Computed values

* AlSi2C2N (P63mc), temperature: 300: Boltzmann equation in PET-MAD, on a structure that the potential relaxed and DFT didn't mean lattice thermal conductivity κ_L at room temperature (BTE, machine learning potential) 267.64 W/m-K, lattice thermal conductivity along the most conductive direction at room temperature from the Boltzmann transport equation with a machine-learned potential 300.20 W/m-K, lowest directional lattice thermal conductivity at room temperature from the Boltzmann transport equation with a machine-learning interatomic potential 202.53 W/m-K, ratio of maximum to minimum directional lattice thermal conductivity at room temperature from the Boltzmann transport equation with a machine learning interatomic potential 1.48, mean phonon thermal conductivity κ_ph at room temperature for isotopically pure material (Boltzmann transport, machine-learned force field) 279.12 W/m-K, average fractional linewidth Γ/ω at room temperature from the phonon BTE with an ML potential 0.19 %
* Ba3Lu2O6 (R-3c), temperature: 300: Boltzmann equation in PET-MAD, on a structure that the potential relaxed and DFT didn't mean lattice thermal conductivity κ_L at room temperature (BTE, machine learning potential) 3.05 W/m-K, lattice thermal conductivity along the most conductive direction at room temperature from the Boltzmann transport equation with a machine-learned potential 4.60 W/m-K, lowest directional lattice thermal conductivity at room temperature from the Boltzmann transport equation with a machine-learning interatomic potential 2.27 W/m-K, ratio of maximum to minimum directional lattice thermal conductivity at room temperature from the Boltzmann transport equation with a machine learning interatomic potential 2.02, mean phonon thermal conductivity κ_ph at room temperature for isotopically pure material (Boltzmann transport, machine-learned force field) 3.05 W/m-K, average fractional linewidth Γ/ω at room temperature from the phonon BTE with an ML potential 3.19 %